First-principles data

We ran DFT-r2SCAN on F on O's site next to interstitial H in monoclinic HfO2 (P21/c) (on the O site with 3 Hf neighbours at a mean 2.08 Å, net spin 0 μB at charge 0 and 1 μB at charge -1) (remark: one charge is never the lowest (negative U); one charge would lose its carrier to a band; such energies were too low in their lab check) and found that its optical ionization energy (vertical) for electron detrapping from charge -1 is 0.65 eV.